Simulation summary

transition-state theory on r2SCAN+rVV10 run on Ge(111), with one H on each top Ge atom, etch step (*Ge)3Ge(OH) + HF(g) → (*Ge)2GeF(OH) + *GeH (HF breaking the Ge-Ge back bond), 1.25 nm² cell (remark: this method missed its lab check on barriers) finished: log10(k/s⁻¹) for barrier crossing from the adsorbed state at 25 °C = -20.8, log10(k/s⁻¹) for barrier crossing from the adsorbed state at 250 °C = -6.5, log10(k/s⁻¹) for barrier crossing from the adsorbed state at 600 °C = 1.2
transition-state theory on HSE06-D3(BJ)//r2SCAN+rVV10 run on biaxially strained H-covered Si(001)-(2×1), ε = −1.5%, reaction H* + H* → H2(g) (recombinative desorption) at neighbouring atoms of two dimers in one row (Si-H and Si-H), 2.29 nm² slab cell (remark: r2SCAN+rVV10 missed its lab check on barriers) finished: log10(k/s⁻¹) at 400 °C = -2.9, log10(k/s⁻¹) at 600 °C = 1.1, log10(k/s⁻¹) at 800 °C = 3.5, log10(k/s⁻¹) at 1000 °C = 5.2